{"compound": "BiMg2CsTe", "space_group": "I4mm, #107", "system": "temperature: 300", "method": "Boltzmann equation in PET-MAD, on a structure that the potential relaxed and DFT didn't", "share of the lattice thermal conductivity that is tunnelling between modes at 300 K by the Boltzmann equation in a learned potential [%]": 4, "share of the heat-carrying phonons' scattering that is by four-phonon collisions at 300 K by the Boltzmann equation in a learned potential [%]": 21, "free path beyond which half of the heat is carried at 300 K by the Boltzmann equation in a learned potential [nm]": 15.4}
{"compound": "FePSe", "space_group": "P2_1/c, #14", "system": "temperature: 300", "method": "Boltzmann equation in PET-MAD, on a structure that the potential relaxed and DFT didn't", "share of the lattice thermal conductivity that is tunnelling between modes at 300 K by the Boltzmann equation in a learned potential [%]": 0.0, "share of the heat-carrying phonons' scattering that is by four-phonon collisions at 300 K by the Boltzmann equation in a learned potential [%]": 2, "free path beyond which half of the heat is carried at 300 K by the Boltzmann equation in a learned potential [nm]": 89.3}
{"compound": "InBaPF", "space_group": "R-3m, #166", "system": "temperature: 300", "method": "Boltzmann equation in PET-MAD, on a structure that the potential relaxed and DFT didn't", "share of the lattice thermal conductivity that is tunnelling between modes at 300 K by the Boltzmann equation in a learned potential [%]": 2, "share of the heat-carrying phonons' scattering that is by four-phonon collisions at 300 K by the Boltzmann equation in a learned potential [%]": 8, "free path beyond which half of the heat is carried at 300 K by the Boltzmann equation in a learned potential [nm]": 48.9}
{"compound": "scheelite-type lutetium vanadate", "system": "temperature: 300", "method": "Boltzmann equation in PET-MAD, on a structure that the potential relaxed and DFT didn't", "share of the lattice thermal conductivity that is tunnelling between modes at 300 K by the Boltzmann equation in a learned potential [%]": 7, "share of the heat-carrying phonons' scattering that is by four-phonon collisions at 300 K by the Boltzmann equation in a learned potential [%]": 4, "free path beyond which half of the heat is carried at 300 K by the Boltzmann equation in a learned potential [nm]": 27.6}
{"compound": "SrSe3", "space_group": "P-42_1m, #113", "system": "temperature: 300", "method": "Boltzmann equation in PET-MAD, on a structure that the potential relaxed and DFT didn't", "share of the lattice thermal conductivity that is tunnelling between modes at 300 K by the Boltzmann equation in a learned potential [%]": 16, "share of the heat-carrying phonons' scattering that is by four-phonon collisions at 300 K by the Boltzmann equation in a learned potential [%]": 9, "free path beyond which half of the heat is carried at 300 K by the Boltzmann equation in a learned potential [nm]": 7.2}
{"compound": "AlBaKF6", "space_group": "P3m1, #156", "system": "temperature: 300", "method": "Boltzmann equation in PET-MAD, on a structure that the potential relaxed and DFT didn't", "share of the lattice thermal conductivity that is tunnelling between modes at 300 K by the Boltzmann equation in a learned potential [%]": 10, "share of the heat-carrying phonons' scattering that is by four-phonon collisions at 300 K by the Boltzmann equation in a learned potential [%]": 13, "free path beyond which half of the heat is carried at 300 K by the Boltzmann equation in a learned potential [nm]": 7.8}
{"compound": "KPt2Se3", "space_group": "R-3m", "system": "temperature: 300", "method": "Boltzmann equation in PET-MAD, on a structure that the potential relaxed and DFT didn't", "share of the lattice thermal conductivity that is tunnelling between modes at 300 K by the Boltzmann equation in a learned potential [%]": 4, "share of the heat-carrying phonons' scattering that is by four-phonon collisions at 300 K by the Boltzmann equation in a learned potential [%]": 10, "free path beyond which half of the heat is carried at 300 K by the Boltzmann equation in a learned potential [nm]": 35.4}
{"compound": "In2CdGeN4", "space_group": "I-42m, #121", "system": "temperature: 300", "method": "Boltzmann equation in PET-MAD, on a structure that the potential relaxed and DFT didn't", "share of the lattice thermal conductivity that is tunnelling between modes at 300 K by the Boltzmann equation in a learned potential [%]": 0.0, "share of the heat-carrying phonons' scattering that is by four-phonon collisions at 300 K by the Boltzmann equation in a learned potential [%]": 7, "free path beyond which half of the heat is carried at 300 K by the Boltzmann equation in a learned potential [nm]": 228.9, "lattice thermal conductivity along a at 300 K by the Boltzmann equation in a learned potential [W/(m K)]": 34.63, "lattice thermal conductivity along b at 300 K by the Boltzmann equation in a learned potential [W/(m K)]": 34.63, "lattice thermal conductivity along c at 300 K by the Boltzmann equation in a learned potential [W/(m K)]": 31.36}
{"compound": "copper(I) gallium oxide", "space_group": "R-3m, #166", "system": "temperature: 300", "method": "Boltzmann equation in PET-MAD, on a structure that the potential relaxed and DFT didn't", "share of the lattice thermal conductivity that is tunnelling between modes at 300 K by the Boltzmann equation in a learned potential [%]": 1, "share of the heat-carrying phonons' scattering that is by four-phonon collisions at 300 K by the Boltzmann equation in a learned potential [%]": 15, "free path beyond which half of the heat is carried at 300 K by the Boltzmann equation in a learned potential [nm]": 93.4}
{"compound": "Ba2GeO4", "space_group": "C2/m", "system": "temperature: 300", "method": "Boltzmann equation in PET-MAD, on a structure that the potential relaxed and DFT didn't", "share of the lattice thermal conductivity that is tunnelling between modes at 300 K by the Boltzmann equation in a learned potential [%]": 18, "share of the heat-carrying phonons' scattering that is by four-phonon collisions at 300 K by the Boltzmann equation in a learned potential [%]": 12, "free path beyond which half of the heat is carried at 300 K by the Boltzmann equation in a learned potential [nm]": 5.8}
{"compound": "TaNaS2", "space_group": "P-6m2, #187", "system": "temperature: 300", "method": "Boltzmann equation in PET-MAD, on a structure that the potential relaxed and DFT didn't", "share of the lattice thermal conductivity that is tunnelling between modes at 300 K by the Boltzmann equation in a learned potential [%]": 0.0, "share of the heat-carrying phonons' scattering that is by four-phonon collisions at 300 K by the Boltzmann equation in a learned potential [%]": 17, "free path beyond which half of the heat is carried at 300 K by the Boltzmann equation in a learned potential [nm]": 60.4}
{"compound": "Cu2LaCsTe3", "space_group": "P31m, #157", "system": "temperature: 300", "method": "Boltzmann equation in PET-MAD, on a structure that the potential relaxed and DFT didn't", "share of the lattice thermal conductivity that is tunnelling between modes at 300 K by the Boltzmann equation in a learned potential [%]": 15, "share of the heat-carrying phonons' scattering that is by four-phonon collisions at 300 K by the Boltzmann equation in a learned potential [%]": 8, "free path beyond which half of the heat is carried at 300 K by the Boltzmann equation in a learned potential [nm]": 17.6}
{"compound": "SrICl", "space_group": "Pnma, #62", "system": "temperature: 300", "method": "Boltzmann equation in PET-MAD, on a structure that the potential relaxed and DFT didn't", "share of the lattice thermal conductivity that is tunnelling between modes at 300 K by the Boltzmann equation in a learned potential [%]": 15, "share of the heat-carrying phonons' scattering that is by four-phonon collisions at 300 K by the Boltzmann equation in a learned potential [%]": 11, "free path beyond which half of the heat is carried at 300 K by the Boltzmann equation in a learned potential [nm]": 7.8}
{"compound": "Zn2NaKCl6", "space_group": "C2/c, #15", "system": "temperature: 300", "method": "Boltzmann equation in PET-MAD, on a structure that the potential relaxed and DFT didn't", "share of the lattice thermal conductivity that is tunnelling between modes at 300 K by the Boltzmann equation in a learned potential [%]": 37, "share of the heat-carrying phonons' scattering that is by four-phonon collisions at 300 K by the Boltzmann equation in a learned potential [%]": 16, "free path beyond which half of the heat is carried at 300 K by the Boltzmann equation in a learned potential [nm]": 8.0}
{"compound": "Ba2As3P4Br", "space_group": "P21/m", "system": "temperature: 300", "method": "Boltzmann equation in PET-OMAD, on a structure that the potential relaxed and DFT didn't", "share of the lattice thermal conductivity that is tunnelling between modes at 300 K by the Boltzmann equation in a learned potential [%]": 24, "share of the heat-carrying phonons' scattering that is by four-phonon collisions at 300 K by the Boltzmann equation in a learned potential [%]": 17, "free path beyond which half of the heat is carried at 300 K by the Boltzmann equation in a learned potential [nm]": 6.2}
{"compound": "ilmenite potassium metaantimonate", "system": "temperature: 300", "method": "Boltzmann equation in PET-MAD, on a structure that the potential relaxed and DFT didn't", "share of the lattice thermal conductivity that is tunnelling between modes at 300 K by the Boltzmann equation in a learned potential [%]": 3, "share of the heat-carrying phonons' scattering that is by four-phonon collisions at 300 K by the Boltzmann equation in a learned potential [%]": 5, "free path beyond which half of the heat is carried at 300 K by the Boltzmann equation in a learned potential [nm]": 39.1}
{"compound": "MgPtO3", "space_group": "R-3", "system": "temperature: 300, grain: 20", "method": "Boltzmann equation in PET-MAD, on a structure that the potential relaxed and DFT didn't", "share of the lattice thermal conductivity that is tunnelling between modes at 300 K by the Boltzmann equation in a learned potential [%]": 1, "share of the heat-carrying phonons' scattering that is by four-phonon collisions at 300 K by the Boltzmann equation in a learned potential [%]": 4, "free path beyond which half of the heat is carried at 300 K by the Boltzmann equation in a learned potential [nm]": 61.0, "mean lattice thermal conductivity in grains of 20 nm at 300 K by the Boltzmann equation in a learned potential [W/(m K)]": 5.39}
{"compound": "caesium tellurate", "space_group": "P4_122, #91", "system": "temperature: 300", "method": "Boltzmann equation in PET-MAD, on a structure that the potential relaxed and DFT didn't", "share of the lattice thermal conductivity that is tunnelling between modes at 300 K by the Boltzmann equation in a learned potential [%]": 25, "share of the heat-carrying phonons' scattering that is by four-phonon collisions at 300 K by the Boltzmann equation in a learned potential [%]": 9, "free path beyond which half of the heat is carried at 300 K by the Boltzmann equation in a learned potential [nm]": 3.7}
{"compound": "barium magnesium tungstate", "space_group": "Fm-3m, #225", "system": "temperature: 300", "method": "Boltzmann equation in PET-OMAD, on a structure that the potential relaxed and DFT didn't", "share of the lattice thermal conductivity that is tunnelling between modes at 300 K by the Boltzmann equation in a learned potential [%]": 5, "share of the heat-carrying phonons' scattering that is by four-phonon collisions at 300 K by the Boltzmann equation in a learned potential [%]": 9, "free path beyond which half of the heat is carried at 300 K by the Boltzmann equation in a learned potential [nm]": 28.4}
{"compound": "SrTeS3", "space_group": "P2_1/c, #14", "system": "temperature: 300", "method": "Boltzmann equation in PET-MAD, on a structure that the potential relaxed and DFT didn't", "share of the lattice thermal conductivity that is tunnelling between modes at 300 K by the Boltzmann equation in a learned potential [%]": 18, "share of the heat-carrying phonons' scattering that is by four-phonon collisions at 300 K by the Boltzmann equation in a learned potential [%]": 6, "free path beyond which half of the heat is carried at 300 K by the Boltzmann equation in a learned potential [nm]": 12.8}
{"compound": "ZnLa2Se2Br4", "space_group": "C2, #5", "system": "temperature: 300", "method": "Boltzmann equation in PET-MAD, on a structure that the potential relaxed and DFT didn't", "share of the lattice thermal conductivity that is tunnelling between modes at 300 K by the Boltzmann equation in a learned potential [%]": 11, "share of the heat-carrying phonons' scattering that is by four-phonon collisions at 300 K by the Boltzmann equation in a learned potential [%]": 6, "free path beyond which half of the heat is carried at 300 K by the Boltzmann equation in a learned potential [nm]": 15.7}
{"compound": "lithium niobite", "space_group": "R3m, #160", "system": "temperature: 300, grain: 20", "method": "Boltzmann equation in PET-MAD, on a structure that the potential relaxed and DFT didn't", "share of the lattice thermal conductivity that is tunnelling between modes at 300 K by the Boltzmann equation in a learned potential [%]": 1, "share of the heat-carrying phonons' scattering that is by four-phonon collisions at 300 K by the Boltzmann equation in a learned potential [%]": 19, "free path beyond which half of the heat is carried at 300 K by the Boltzmann equation in a learned potential [nm]": 26.5, "mean lattice thermal conductivity in grains of 20 nm at 300 K by the Boltzmann equation in a learned potential [W/(m K)]": 7.69}
{"compound": "TaKB2O6", "space_group": "R-3, #148", "system": "temperature: 300", "method": "Boltzmann equation in PET-MAD, on a structure that the potential relaxed and DFT didn't", "share of the lattice thermal conductivity that is tunnelling between modes at 300 K by the Boltzmann equation in a learned potential [%]": 12, "share of the heat-carrying phonons' scattering that is by four-phonon collisions at 300 K by the Boltzmann equation in a learned potential [%]": 16, "free path beyond which half of the heat is carried at 300 K by the Boltzmann equation in a learned potential [nm]": 8.9}
{"compound": "sodium lutetium sulfide", "space_group": "R-3m, #166", "system": "temperature: 300", "method": "Boltzmann equation in PET-MAD, on a structure that the potential relaxed and DFT didn't", "share of the lattice thermal conductivity that is tunnelling between modes at 300 K by the Boltzmann equation in a learned potential [%]": 2, "share of the heat-carrying phonons' scattering that is by four-phonon collisions at 300 K by the Boltzmann equation in a learned potential [%]": 9, "free path beyond which half of the heat is carried at 300 K by the Boltzmann equation in a learned potential [nm]": 22.2}
{"compound": "LiP2", "space_group": "C2/m, #12", "system": "temperature: 300", "method": "Boltzmann equation in PET-MAD, on a structure that the potential relaxed and DFT didn't", "share of the lattice thermal conductivity that is tunnelling between modes at 300 K by the Boltzmann equation in a learned potential [%]": 3, "share of the heat-carrying phonons' scattering that is by four-phonon collisions at 300 K by the Boltzmann equation in a learned potential [%]": 13, "free path beyond which half of the heat is carried at 300 K by the Boltzmann equation in a learned potential [nm]": 32.5}
{"compound": "GaCoO3", "space_group": "R-3, #148", "system": "temperature: 300", "method": "Boltzmann equation in PET-MAD, on a structure that the potential relaxed and DFT didn't", "share of the lattice thermal conductivity that is tunnelling between modes at 300 K by the Boltzmann equation in a learned potential [%]": 1, "share of the heat-carrying phonons' scattering that is by four-phonon collisions at 300 K by the Boltzmann equation in a learned potential [%]": 4, "free path beyond which half of the heat is carried at 300 K by the Boltzmann equation in a learned potential [nm]": 62.4}
{"compound": "PtHfSe4", "space_group": "P-3m1", "system": "temperature: 300", "method": "Boltzmann equation in PET-MAD, on a structure that the potential relaxed and DFT didn't", "share of the lattice thermal conductivity that is tunnelling between modes at 300 K by the Boltzmann equation in a learned potential [%]": 0.0, "share of the heat-carrying phonons' scattering that is by four-phonon collisions at 300 K by the Boltzmann equation in a learned potential [%]": 5, "free path beyond which half of the heat is carried at 300 K by the Boltzmann equation in a learned potential [nm]": 80.3}
{"compound": "Pt2SeS", "space_group": "P-4m2", "system": "temperature: 300", "method": "Boltzmann equation in PET-MAD, on a structure that the potential relaxed and DFT didn't", "share of the lattice thermal conductivity that is tunnelling between modes at 300 K by the Boltzmann equation in a learned potential [%]": 0.0, "share of the heat-carrying phonons' scattering that is by four-phonon collisions at 300 K by the Boltzmann equation in a learned potential [%]": 7, "free path beyond which half of the heat is carried at 300 K by the Boltzmann equation in a learned potential [nm]": 214.2}
{"compound": "ThLi2Sb2", "space_group": "P-3m1, #164", "system": "temperature: 300, grain: 50", "method": "Boltzmann equation in PET-MAD, on a structure that the potential relaxed and DFT didn't", "share of the lattice thermal conductivity that is tunnelling between modes at 300 K by the Boltzmann equation in a learned potential [%]": 1, "share of the heat-carrying phonons' scattering that is by four-phonon collisions at 300 K by the Boltzmann equation in a learned potential [%]": 15, "free path beyond which half of the heat is carried at 300 K by the Boltzmann equation in a learned potential [nm]": 59.6, "mean lattice thermal conductivity in grains of 50 nm at 300 K by the Boltzmann equation in a learned potential [W/(m K)]": 2.51}
{"compound": "Ca2BeAs2", "space_group": "Ibam", "system": "temperature: 300", "method": "Boltzmann equation in PET-MAD, on a structure that the potential relaxed and DFT didn't", "share of the lattice thermal conductivity that is tunnelling between modes at 300 K by the Boltzmann equation in a learned potential [%]": 4, "share of the heat-carrying phonons' scattering that is by four-phonon collisions at 300 K by the Boltzmann equation in a learned potential [%]": 10, "free path beyond which half of the heat is carried at 300 K by the Boltzmann equation in a learned potential [nm]": 18.0}
{"compound": "YZnPS", "space_group": "P3m1", "system": "temperature: 300", "method": "Boltzmann equation in PET-MAD, on a structure that the potential relaxed and DFT didn't", "share of the lattice thermal conductivity that is tunnelling between modes at 300 K by the Boltzmann equation in a learned potential [%]": 1, "share of the heat-carrying phonons' scattering that is by four-phonon collisions at 300 K by the Boltzmann equation in a learned potential [%]": 6, "free path beyond which half of the heat is carried at 300 K by the Boltzmann equation in a learned potential [nm]": 65.8}
{"compound": "IGZO", "space_group": "R3m, #160", "system": "temperature: 300", "method": "Boltzmann equation in PET-MAD, on a structure that the potential relaxed and DFT didn't", "share of the lattice thermal conductivity that is tunnelling between modes at 300 K by the Boltzmann equation in a learned potential [%]": 2, "share of the heat-carrying phonons' scattering that is by four-phonon collisions at 300 K by the Boltzmann equation in a learned potential [%]": 5, "free path beyond which half of the heat is carried at 300 K by the Boltzmann equation in a learned potential [nm]": 116.9}